First-principles data

With vdW-DF-cx, we obtain for tetragonal Mg₈GeSb in #99 an E_f of -0.14 eV per atom.